Formula  Symmetry  expt.  Method  Remark  Formation energy [eV/atom]
RuNi₅  Pmmn, no. 59  -  DFT-PBEsol  -  0.08
Hf₃TaSiC  Aem2, no. 39  -  MS2  doubtful: it includes the strain energy of another functional's geometry  -0.38
ZrW₂Te₆  P3̄1m, no. 162  -  DFT-HSE06  doubtful: it includes the strain energy of another functional's geometry  -0.23
BeCN₂  I4̄m2, no. 119  -  PET-MAD-S 1.6 (machine-learned potential)  -  -0.57
silver aluminium sulfide (AgAlS₂)  R3̄m, no. 166  -  DFT-HSE06  doubtful: it includes the strain energy of another functional's geometry  -0.85
Ti₂VC₃  I4/mmm, no. 139  -  DFT-PBEsol  -  -0.79
Na₄NiPdCr₂F₁₄  C2/m, no. 12  -  DFT-PBEsol  -  -2.36
La₄Pd₂Sn₅  C2/m, no. 12  -  vdW-DF-C09  doubtful: it includes the strain energy of another functional's geometry  -0.86
InSn₂  I4/mmm, no. 139  -  TM  -  -0.06
Zr₂Ti₂Cr₃N₇  R3m, no. 160  -  optB88-vdW  doubtful: it includes the strain energy of another functional's geometry  -1.55
BaSr₂Te₂S  C2/c, no. 15  -  DFT-r2SCAN  -  -2.15
Ta3WMo8  Immm  -  DFT-r2SCAN  -  -0.14
Ca₂Mg₆Y  P6/mmm, no. 191  -  r2SCAN+SOC  doubtful: it includes the strain energy of another functional's geometry  -0.05
Sn₃PbSSe₂Te  I4/mmm, no. 139  -  PET-MAD-S 1.6 (machine-learned potential)  -  -0.42
CoTeBr  Pmmn, no. 59  -  DFT (LDA)  doubtful: it includes the strain energy of another functional's geometry  -0.44
cadmium metaniobate (CdNb₂O₆)  C2/m, no. 12  -  DFT-r2SCAN  -  -2.64
MgTi₂C  R3̄m, no. 166  -  DFT-HSE06  doubtful: it includes the strain energy of another functional's geometry  -0.58
CaIr₂Sn₂  P4/nmm, no. 129  -  r2SCAN+rVV10  doubtful: it includes the strain energy of another functional's geometry  -0.53
La₄Ni₆Pt₂SiGe₇  I4̄2m, no. 121  -  DFT-PBEsol  -  -0.82
Zr2SSe2Te  Cm  -  rev-vdW-DF2  doubtful: it includes the strain energy of another functional's geometry  -1.32
Li₂Mn₂TiSe₆  P3̄1m, no. 162  -  MS1  doubtful: it includes the strain energy of another functional's geometry  -0.95
titanium aluminide (TiAl)  Pmma, no. 51  TiAl (L10 (γ), P4/mmm): formation enthalpy -75.3 kJ/mol (298 K)  r2SCAN+D3(BJ)-ATM  -  -0.34
Mg₂FeGa₃  P6₃/mmc, no. 194  -  MACE-MPA-0 (machine-learned potential)  -  -0.13
Mg₆Cd₂Zn₄Te₉S₃  Pm, no. 6  -  DFT-r2SCAN  doubtful: it includes the strain energy of another functional's geometry  -0.84